Simulation summary

At the PBEsol level, monoclinic Cs2RbAuC4N4 in Cc, no. 9 shows a polycrystalline shear modulus in the Voigt-Reuss-Hill approximation of 4.49 GPa, a Hill Young's modulus EH of 12.16 GPa, a maximum phonon frequency at Γ (simulation cell) of 2093 1/cm, an alloy formation enthalpy from the R3c parent compounds Cs3AuC4N4 and Rb3AuC4N4 of 1.027 meV/atom, a Voigt-Reuss-Hill Poisson ratio ν_VRH of 0.356 and a polycrystalline P-wave velocity of 2.305 km s⁻¹. According to r2SCAN, YScZn2 in Fm-3m has an intrinsic resistivity at 300 K of 34.2 μΩ-cm. According to PET-MAD-S 1.6 (machine-learned potential), tetragonal AgGa2BiSe2 in I-4m2, no. 119 has a single-crystal elastic constant C44 of 23.26 GPa, a Voigt-Reuss-Hill Poisson ratio ν_VRH of 0.332, a polycrystalline P-wave velocity of 3.422 km s⁻¹, a transverse sound velocity vt of the polycrystalline aggregate of 1.716 km s⁻¹ and a θD from the mean sound velocity of 189.9 K. According to PBEsol, trigonal Fe3Al2Pb in P-3m1, no. 164 has an average volume per atom of 13.0 Å³/atom.